First-principles data

Within PBE, PtNiGeSi [Pm] (-1% biaxial strain in the (010) plane) is found to have a longest distance from Ni to its first shell of neighbours of 2.904 Å and a strain normal to the (010) plane of 1.177 %.
Within PBEsol, CoPdNi2 [Pmm2] (+2.4% biaxial strain in the (010) plane) is found to have a longest distance from Ni to its first shell of neighbours of 2.752 Å and a strain normal to the (010) plane of -1.937 %.